First-principles data

formula	case	theory	remark	result
amorphous SiO2 with a surface OH density of 4.1 nm⁻²	O atom (in a molecule with no bond to the surface; bonded to 2 H; accepting an H bond from O, donating an H bond to O) of intact adsorbed H2O, θ = 0.69 nm⁻²	r²SCAN+rVV10	one small patch, and a learned potential made the glass; the surface is metastable, as it has a lower form	shortest bond length O-H 0.96 Å; longest bond length O-H 0.97 Å; hydrogen-bond length from H to its acceptor (accepted from O) 1.63 Å; hydrogen-bond length from H to its acceptor (donated to O) 1.89 Å; height above the adsorbate-free surface's top heavy atom -0.6 Å
amorphous Al2O3 with 7.2 OH per nm²	surface O atom (bonded to 2 H and Al; donating an H bond to I; 0.1 Å below the adsorbate-free surface's top heavy atom) beside reacted HI (split into I (with no bond to the surface) and H (on O)), coverage 0.90 per nm²	r²SCAN+rVV10	one small patch, and a learned potential made the glass; the surface is metastable, as it has a lower form; other products may be lower	shortest bond length O-H 0.97 Å; longest bond length O-H 1.01 Å; bond length O-Al 1.89 Å; hydrogen-bond length from H to its acceptor (donated to I) 2.27 Å
AlN(10-10), with one OH on each top Al and one H on each top N	surface O atom (bonded to 2 H and Al; donating an H bond to Cl, donating an H bond to O; 0.1 Å above the adsorbate-free surface's top heavy atom) beside reacted HCl (split into Cl (with no bond to the surface) and H (on O)), coverage 1.08 per nm²	r²SCAN+rVV10	the surface is metastable, as it has a lower form; other products may be lower	shortest bond length O-H 1.01 Å; longest bond length O-H 1.05 Å; bond length O-Al 1.81 Å; hydrogen-bond length from H to its acceptor (donated to O) 1.65 Å; hydrogen-bond length from H to its acceptor (donated to Cl) 1.79 Å
Si(100)-(2×1), with one OH and one H on each dimer, and every OH on the same side of the row	surface O atom (bonded to 2 H and Si; donating an H bond to O; level with the adsorbate-free surface's top heavy atom) beside reacted HBr (split into Br (with no bond to the surface) and H (on O)), coverage 0.85 per nm²	r²SCAN+rVV10	other products may be lower	shortest bond length O-H 0.98 Å; longest bond length O-H 1.13 Å; bond length O-Si 1.77 Å; hydrogen-bond length from H to its acceptor (donated to O) 2.06 Å
amorphous HfO2 with 6.7 OH per nm²	surface O atom (bonded to 2 H and Hf; donating an H bond to Cl, donating an H bond to O; 2.8 Å below the adsorbate-free surface's top heavy atom) beside intact adsorbed TiCl4, coverage 0.84 per nm²	r²SCAN+rVV10	one small patch, and a learned potential made the glass; a bond of the surface opens	shortest bond length O-H 0.98 Å; longest bond length O-H 0.99 Å; bond length O-Hf 2.27 Å; hydrogen-bond length from H to its acceptor (donated to O) 1.79 Å; hydrogen-bond length from H to its acceptor (donated to Cl) 2.15 Å